Calculated properties

At the DFT-HSE06 level, CsHgCdF6 (space group C2/m) shows a largest magnitude of the magnetisation integrated over one Hg-centred atomic sphere of 0.34 μ_B and a largest magnitude of the magnetisation integrated over one F-centred atomic sphere of 0.17 μ_B.
At the DFT-HSE06 level, MgCrSF5 (space group P1) shows a largest magnitude of the magnetisation integrated over one Cr-centred atomic sphere of 2.41 μ_B and a largest magnitude of the magnetisation integrated over one S-centred atomic sphere of 0.43 μ_B.
According to DFT-HSE06, Ag3ZrF8 (space group Pm-3m) has a largest magnitude of the magnetisation integrated over one Ag-centred atomic sphere of 0.26 μ_B.
According to DFT-HSE06, SrCa7Mn6Cr2O23 (space group P1) has a largest magnitude of the magnetisation integrated over one Mn-centred atomic sphere of 3.22 μ_B and a largest magnitude of the magnetisation integrated over one Cr-centred atomic sphere of 2.36 μ_B.